Task: estimate the WC result for hexagonal diamond silicon (11-20) in #194 (H-terminated 9.6 Å slab).
Answer: conduction band minimum below the vacuum level 3.48 eV

Q: What does PBE give for As on the S site (As_S) in a sheet of gallium(II) sulfide (in-plane strain ε_xx = ε_yy = +1.2%, 5.56% As)?
A: The ionization potential (IP) is 5.87 eV.

Task: estimate the WC result for AlGa2As3 in #156 (remark: doubtful: it includes the strain energy of another functional's geometry).
Answer: formation energy per atom -0.37 eV/atom

Task: estimate the PBE result for a neutral Cu interstitial in YSc5In2N8 in R3m (48-atom cell, from the pure elements).
Answer: formation enthalpy 4.40 eV